Crystal; Case; Functional; Remark; Result
amorphous Si3N4 with 4.3 NH2 and 4.3 NH per nm²; reaction N-H* + Ta(NtBu)(NMe2)3 → N-Ta(NtBu)(NMe2)2* + HNMe2 (Ta(NtBu)(NMe2)3 = (tert-butylimido)tris(dimethylamido)tantalum), 1.16 nm² cell, gas at 10 Pa; transition-state theory on rev-vdW-DF2//r²SCAN+rVV10; "this method missed its lab check on sticking probabilities; crowded by its periodic images; its edge-sharing tetrahedra may be unusually reactive; one patch of a glass that a learned potential made; the slab has a lower form"; "log10 of the net rate per site in s⁻¹ at 150 °C, ignoring competing reactions 0.8; log10 of the net rate per site in s⁻¹ at 250 °C, ignoring competing reactions -0.2; log10 of the net rate per site in s⁻¹ at 350 °C, ignoring competing reactions -0.9; log10 of the net rate per site in s⁻¹ at 450 °C, ignoring competing reactions -1.3"
bare ruthenium(0001); "reaction [C2H2N3]H* + HfCp(NMe2)3 → [C2H2N3]Hf(C5H5)(NMe2)2* + HNMe2 (HfCp(NMe2)3 = (cyclopentadienyl)tris(dimethylamido)hafnium) at a full inhibitor layer of 1,2,4-triazole (bound by triazole → C2H3N3*; 3.8 per nm²), cell footprint 1.57 nm², gas pressure set to 10 Pa"; transition-state theory on rev-vdW-DF2//r²SCAN+rVV10; "not checked against measurements; with estimated vibrations"; "log10 of the net rate per site in s⁻¹ at 150 °C, ignoring competing reactions -16.6; log10 of the net rate per site in s⁻¹ at 250 °C, ignoring competing reactions -14.8; log10 of the net rate per site in s⁻¹ at 350 °C, ignoring competing reactions -13.5"
a-SiO2 with an OH site density of 4.1 sites/nm²; "reaction [CHO2]* + HfCp(NMe2)3 → NMe2* + [CHO2]Hf(C5H5)(NMe2)2 (HfCp(NMe2)3 = (cyclopentadienyl)tris(dimethylamido)hafnium) at a full inhibitor layer of HCOOH (bound by HCOOH + OH* → CHO2* + H2O; 4.1 per nm²), cell footprint 1.45 nm², gas pressure set to 10 Pa"; transition-state theory on rev-vdW-DF2//r²SCAN+rVV10; "not checked against measurements; one patch of a glass that a learned potential made; the slab has a lower form; with estimated vibrations"; "log10 of the net rate per site in s⁻¹ at 150 °C, ignoring competing reactions -19.7; log10 of the net rate per site in s⁻¹ at 250 °C, ignoring competing reactions -17.1; log10 of the net rate per site in s⁻¹ at 350 °C, ignoring competing reactions -15.3"
bare tungsten(110); "reaction Hf(NMe2)4 → C8H23HfN4* + H* (by C-H scission; Hf(NMe2)4 = tetrakis(dimethylamido)hafnium) at a full inhibitor layer of 1,2-ethanedithiol (bound by ethanedithiol → C2H4* + 2 S* + H2; 2.0 per nm²), less one molecule per cell,, cell footprint 1.48 nm², gas pressure set to 10 Pa"; transition-state theory on rev-vdW-DF2//r²SCAN+rVV10; "not checked against measurements; assumes that the H is carried off; with estimated vibrations"; "log10 of the net rate per site in s⁻¹ at 150 °C, ignoring competing reactions 4.1; log10 of the net rate per site in s⁻¹ at 250 °C, ignoring competing reactions 3.2; log10 of the net rate per site in s⁻¹ at 350 °C, ignoring competing reactions 1.6"
a-HfO2 with an OH site density of 6.7 sites/nm²; "reaction [CH3O3S]* + HfCl4 → Cl* + [CH3O3S]HfCl3* at a full inhibitor layer of methanesulfonic acid (bound by MeSO3H + OH* → CH3SO3* + H2O; 4.2 per nm²), less one molecule per cell,, cell footprint 1.19 nm², gas pressure set to 10 Pa"; transition-state theory on r²SCAN+rVV10; "not checked against measurements; one patch of a glass that a learned potential made; other bonds change too; the product can fall back, so it assumes a further step that takes 1 s; the reference layer relaxed to a lower form; with estimated vibrations"; "log10 of the net rate per site in s⁻¹ at 150 °C, ignoring competing reactions -5.7; log10 of the net rate per site in s⁻¹ at 250 °C, ignoring competing reactions -6.3; log10 of the net rate per site in s⁻¹ at 350 °C, ignoring competing reactions -7.4"
amorphous Al2O3 with 7.2 OH per nm²; "reaction Mo(CO)6 → Mo(CO)5* + CO at a full inhibitor layer of trichloro(propyl)silane (bound by Si(nPr)Cl3 + H* → SiC3H7Cl2* + HCl; 2.7 per nm²), 1.11 nm² cell, gas at 10 Pa"; transition-state theory on HSE06-D3(BJ)//r²SCAN+rVV10; "not checked against measurements; a higher saddle may lie on the way; one patch of a glass that a learned potential made; the slab has a lower form; with estimated vibrations"; "log10 of the net rate per site in s⁻¹ at 150 °C, ignoring competing reactions -36.4; log10 of the net rate per site in s⁻¹ at 250 °C, ignoring competing reactions -29.5; log10 of the net rate per site in s⁻¹ at 350 °C, ignoring competing reactions -24.8"
pristine TiN(100); "reaction OctPO3H2 → C8H18O3P* + H* (by O-H scission, with the H going to the surface's N; OctPO3H2 = octylphosphonic acid), cell footprint 1.78 nm², gas pressure set to 10 Pa"; transition-state theory on rev-vdW-DF2//r²SCAN+rVV10; "this method missed its lab check on sticking probabilities; crowded by its periodic images; no saddle was found; the adsorbed molecule has all but reacted; the product can fall back, so it assumes a further step that takes 1 s"; "log10 of the net rate per site in s⁻¹ at 150 °C, ignoring competing reactions 4.3; log10 of the net rate per site in s⁻¹ at 250 °C, ignoring competing reactions 4.2; log10 of the net rate per site in s⁻¹ at 350 °C, ignoring competing reactions 3.0; log10 of the net rate per site in s⁻¹ at 450 °C, ignoring competing reactions 0.3"
bare copper(111); "reaction HfCp(NMe2)3 → C11H22HfN3* + H* (by C-H scission; HfCp(NMe2)3 = (cyclopentadienyl)tris(dimethylamido)hafnium) at a full inhibitor layer of butanethiol (bound by BuSH → C4H9S* + ½ H2; 6.1 per nm²), cell footprint 1.48 nm², gas pressure set to 10 Pa"; transition-state theory on optB88-vdW//r²SCAN+rVV10; "not checked against measurements; a surface atom is drawn up, over an unknown barrier; from a constrained structure, not a true saddle; the final products' energy is unknown; with estimated vibrations"; "log10 of the net rate per site in s⁻¹ at 150 °C, ignoring competing reactions -42.4; log10 of the net rate per site in s⁻¹ at 250 °C, ignoring competing reactions -34.8; log10 of the net rate per site in s⁻¹ at 350 °C, ignoring competing reactions -29.6"